Computed values

| Compound | Symmetry | Method | Remark | Formation energy per atom [eV/atom] |
|---|---|---|---|---|
| monoclinic ZrHf2S2Se4 | C2, monoclinic | hybrid DFT (HSE06) | doubtful: it includes the strain energy of another functional's geometry | -1.6 |